At the r2SCAN level, a neutral indium vacancy in F₆InLiRb₂ (space group Fm-3m) (calculated in a cell of 40 atoms) shows a calculated widest gap near the Fermi level of 6.494 eV and a calculated gap between filled and empty levels of 0.000 eV.
According to PBEsol, Ti substituting for Hf in HfTaC2 (space group R-3m) (1 in 7) has a density of states within about 0.4 eV of the Fermi level of 0.273 states/eV per atom.
At the r2SCAN level, Mg₃Pd₄Sb (space group R-3m) shows a lattice constant a of 4.523 Å and a lattice constant c of 22.18 Å.
According to PBEsol, the (10-10) face of AsHfOs (space group P-62m) (film thickness 11.3 Å) (remark: doubtful: the cells may differ in a second way, such as a distortion that only some of them made, so their differences needn't come from the stated change) has a surface energy of 2.3 J/m2.
At the r²SCAN50+SOC level, Cd₂Cs₃O₈Ti₂Tl (space group P-4) shows an onset of strong absorption (10 per μm) of 7.571 eV, a reflectance at 589 nm of 7.387 %, a refractive index at 589 nm of 1.746, an extinction coefficient at 589 nm of 0.000, a refractive index at 193 nm of 2.007 and an extinction coefficient at 193 nm of 0.000.
At the r²SCAN+rVV10 level, chlorine on the tellurium site (site 1 of 4) in Mo₃Te₈Ti (space group Cm) (1 of 16 replaced) shows a lattice constant a of 7.145 Å, a lattice constant b of 28.09 Å, a lattice constant c of 3.549 Å, a mean distance from the doped site to its 3 nearest neighbours of 2.498 Å and a change in volume per atom of -0.741 %.
According to HSEsol, the (100) face of N₃Y₄ (space group I4/mmm) (film thickness 12.2 Å) (remark: doubtful: it includes the strain energy of another functional's geometry) has a surface energy of 1.1 J/m2.
At the HSE12 level, a neutral indium vacancy (next to 3 S) in In₆S₂Se₃ (space group C2/m) (calculated in a cell of 33 atoms) (remark: doubtful) shows a density of states within about 0.4 eV of the Fermi level of 0.128 states/eV per atom.
At the BLYP level, the (11-20) surface of Pb2CdSeTe2 (space group P3m1) (8.7 Å film) shows a calculated smallest direct gap of 1.301 eV.
According to SOGGA, magnesium on the nickel site in 2H-BaNiO₃ (space group P6₃/mmc) (1 of 6 replaced) has a substitution energy of -0.8 eV.
According to HSE06, a neutral arsenic vacancy in a sheet of As₂Te₃ (calculated in a cell of 35 atoms) has a calculated widest gap near the Fermi level of 1.272 eV and a calculated gap between filled and empty levels of 0.000 eV.
At the PBEsol+DMFT level, a neutral chlorine vacancy (site 2 of 2) in Cl₂MoO₂ (space group Cc) (calculated in a cell of 30 atoms) shows a largest lasting moment of a d shell in the paramagnet of 0.713 μB and a largest instantaneous moment of a d shell of 1.669 μB.
According to PET-OMat-S (machine-learned potential), CuRhCo12Pd2 (space group Imm2) has a formation energy of 0.0 eV/atom.
According to GAM, aluminum on the magnesium site in BIr₄Mg₂Sc₂ (space group I4/mmm) (1 of 8 replaced) (remark: doubtful: it includes the strain energy of another functional's geometry) has a substitution energy of -0.8 eV.
At the TM level, nickel on the aluminum site in CaTi2O4-type Al₂MgO₄ (1 of 20 replaced) (remark: doubtful) shows a calculated widest gap near the Fermi level of 2.877 eV.
At the HISS level, the (0001) face of In₃Ir₂ (space group P-3m1) (film thickness 16.5 Å) shows a calculated band gap of 0.0 eV.
According to r²SCAN+D3(BJ), lanthanum on the hafnium site (site 1 of 2) in Hf₄Se₁₀Ta (space group P-1) (1 of 8 replaced) has a substitution energy of -0.3 eV.
According to r²SCAN+rVV10, the (010) surface of In3Ga2PAs4 (space group Cm) (8.3 Å film) has a calculated band gap of 1.4 eV.
According to PET-OMat-S (machine-learned potential), Ge substituting for C in TlBC4N4 (space group C2/c) (1 in 16) has a substitution energy of 2.4 eV.
At the HSE06 level, a neutral germanium antisite on the tin site (site 1 of 4) in Ge₃Sn₂ (space group Cm) (calculated in a cell of 30 atoms) shows a density of states within about 0.4 eV of the Fermi level of 0.034 states/eV per atom.
At the HSE06 level, the (100) face of AlNi₄ (space group Imma) (film thickness 7.6 Å) shows a calculated band gap of 0.0 eV.
At the HSE06 level, a (001)-oriented film of Ag₄Se₅Sn (around 8 angstroms thick, outermost tin swapped out for titanium) shows a work function of 6.1 eV.
At the LDA level, the (001) surface of TiZnBi (space group I4/mmm) (13.7 Å film) shows a calculated band gap of 0.0 eV.
At the HSE06 level, a neutral arsenic vacancy in Al₃AsP₂ (space group P3m1) (calculated in a cell of 24 atoms) shows a calculated gap between filled and empty levels of 0.000 eV.
At the PBEsol level, the (001) face of Br₂I₄Rb₂Tc (space group C2/m) (film thickness 18.9 Å) shows a density of states within about 0.2 eV of the Fermi level of 1.217 states/eV per atom.
At the r2SCAN level, a neutral Mn vacancy (next to 6 Mn, 4 Ta and 4 V) in TaV2Mn3 (space group P4/mmm) (24-atom cell) shows a mean outward shift of the defect site's first shell of neighbours of -0.019 Å and a largest shift of a host atom of 0.041 Å.
According to r2SCAN, carbon on the nitrogen site in La₂N₂Ni (space group I4/mmm) (1 of 10 replaced) has a lattice constant a of 3.776 Å, a lattice constant c of 12.06 Å, a mean distance from the doped site to its nearest neighbour of 1.797 Å and a change in volume per atom of 0.955 %.
According to PBEsol, arsenic on the silicon site (6-fold site) in Ir₆ScSi₄ (space group P-6m2) (1 of 12 replaced) has a substitution energy of 1.2 eV.
According to PBEsol, Co2SiGe (space group Cm) has a density of states within about 0.4 eV of the Fermi level of 0.624 states/eV per atom and an energy of mixing from CoGe and CoSi in the C2/m structure of 17.73 meV/atom.
At the r²SCAN+D3(BJ) level, In substituting for Re in Nb2WReSe8 (space group Pmm2) (1 in 4) (remark: doubtful) shows a substitution energy of -0.1 eV.
According to PBEsol, a neutral gallium antisite on the zinc site in Ga₃LaZn (space group I4mm) (25-atom cell, μi = μi(pure element)) has a formation energy of 0.1 eV.
At the HSE06 level, LaOSbZn (space group R-3m) shows a calculated widest gap near the Fermi level of 0.888 eV and a calculated gap between filled and empty levels of 0.888 eV.